Simulation summary

According to DFT (PBEsol), the (001) surface of orthorhombic perovskite scandium aluminate (9.8-Å-thick slab) has a surface energy of 1.82 J m⁻².
According to DFT-LDA, the (010) surface of ZrHfO4 (space group Pmmn) (7.1 Å film) has a surface energy of 1.39 J m⁻².
At the SCAN level, the (001) surface of tetragonal scheelite bismuth vanadate (11.6-Å-thick slab) (remark: doubtful: it includes the strain energy of another functional's geometry) shows a surface energy of 0.49 J m⁻².
At the MACE-MPA-0+D3(BJ) (machine-learned potential) level, the (11-20) surface of wurtzite aluminum phosphide (space group P63mc, hexagonal) (7.7-Å-thick slab) shows a surface energy of 1.02 J m⁻².
According to MACE-MPA-0 (machine-learned potential), the (110) surface of platinum copper oxide (PtCuO2) (space group Pmna, orthorhombic) (6.6-Å-thick slab) has a surface energy of 1.05 J m⁻².
At the PET-OMat-S+D3(BJ) (machine-learned potential) level, the (10-10) surface of ordered ZnS0.5Se0.5 (space group P63mc, hexagonal) (3.4-Å-thick slab) shows a surface energy of 0.47 J m⁻².
At the PBE+D3(BJ) level, the (110) surface of zinc-blende gallium bismuthide (9.1-Å-thick slab) (remark: doubtful: it includes the strain energy of another functional's geometry) shows a surface energy of 0.50 J m⁻².
At the DFT (PBEsol) level, the (110) surface of PdNiGaAl intermetallic (space group P4mm, tetragonal) (8.3-Å-thick slab) shows a surface energy of 1.36 J m⁻².
At the LDA (VWN) level, the (111) surface of TiAg3 intermetallic (space group Pm-3m, cubic) (7.1-Å-thick slab) (remark: doubtful: it includes the strain energy of another functional's geometry) shows a surface energy of 1.24 J m⁻².
At the DFT (PBEsol) level, the (010) surface of scandium copper indium oxide (ScCu3In2O6) (space group C2/m, monoclinic) (14.8-Å-thick slab) shows a surface energy of 0.96 J m⁻².
At the DFT (PBE) level, the (110) surface of tin disulfide (space group I-42d, tetragonal) (8.7-Å-thick slab) shows a surface energy of 0.49 J m⁻².
According to PET-OMat-S (machine-learned potential), the (010) surface of W2GeSi3 (space group Amm2) (4.6 Å film) has a surface energy of 1.86 J m⁻².
According to SevenNet-0 (machine-learned potential), the (110) surface of Li2IrGa intermetallic (space group F-43m, cubic) (6.3-Å-thick slab) has a surface energy of 0.81 J m⁻².
According to WC, the (11-20) surface of lead magnesium selenide (PbMgSe2) (space group R-3m, rhombohedral) (6.1-Å-thick slab) (remark: doubtful: it includes the strain energy of another functional's geometry) has a surface energy of 0.75 J m⁻².
At the MS2 level, the (001) surface of sodium copper indium phosphide (Na2CuInP2) (space group P-4m2, tetragonal) (21.3-Å-thick slab) (remark: doubtful: it includes the strain energy of another functional's geometry) shows a surface energy of 0.28 J m⁻².
At the PBEsol+D3 level, the (001) surface of cesium oxide (space group Pnnm, orthorhombic) (6.3-Å-thick slab) shows a surface energy of 0.53 J m⁻².